## CsBrF in No. 139
PET-MAD-S 1.6 (machine-learned potential) results
volume: 31.0 A^3/atom

## Y4CoCu3 in Pmm2, Fe substituting for Cu (site 3 of 3), 1 in 12
HSE06 results
remark: doubtful: it includes the strain energy of another functional's geometry
substitutional energy: 2.54 eV

## TlGeSbBr6(11-20) surface in No. 149, 7.1 Å slab
r2SCAN results
ionization potential (IP): 6.36 eV

## Au3Ag7Zn in P3, Cu substituting for Au, 1 in 9
r2SCAN results
a: 5.696 Å
lattice parameter c: 6.937 Å
average distance from the impurity site to the 10 nearest atoms: 2.769 Å
change in average atomic volume: -0.998 %